Calculated properties

* barium hafnium zirconium antimonide Ba3HfZr2Sb6 (No. 12): DFT (PBEsol) DOS near E_F (about ±0.4 eV) 0.304 states/eV per atom, Hill shear modulus 26.81 GPa, VRH Young's modulus 69.11 GPa, Poisson's ratio (Hill) 0.289, longitudinal sound speed in the polycrystalline material 3.668 km s⁻¹, transverse wave speed c_T in a polycrystalline solid 1.999 km s⁻¹